Calculated properties

PBEsol on HSE06 geometries run on silicon, point defect Sc_i, charge +2, spin 1/2, about C3v symmetry, nucleus: Si with 4 Si at 2.33 to 2.48 Å and 1 Sc at 2.49 Å, 2.49 Å from the atom with the most spin finished: net spin on the atom (in its Voronoi cell) = 0.026 electrons
PBEsol on HSE06 geometries run on monoclinic hafnia, point defect Mo_Hf, charge +1, spin 1/2, about C1 symmetry, nucleus: Hf with 7 O at 2.04 to 2.28 Å, 3.4 Å from the atom with the most spin finished: net spin on the atom (in its Voronoi cell) = 0.007 electrons
DFT-HSE06 run on beta-silicon nitride, point defect Sn_Si, charge -1, spin 1/2, about Cs symmetry, nucleus: Si with 4 N at 1.68 to 1.76 Å, 3.07 Å from the atom with the most spin, mean of 2 alike (remark: this charge is never the stable one) finished: net spin on the atom (in its Voronoi cell) = 0.003 electrons, net s spin on the atom (in its PAW sphere) = -0.001 electrons, net p spin on the atom (in its PAW sphere) = -0.001 electrons
DD-PBE0 on HSE06 geometries run on 4H-silicon carbide, point defect B_i, 4H polytype, charge 0, spin 1/2, about Cs symmetry, nucleus: Si with 3 C at 1.86 to 1.89 Å and 1 B at 1.90 Å, 2.57 Å from the atom with the most spin (remark: this charge is never the stable one) finished: net spin on the atom (in its Voronoi cell) = 0.068 electrons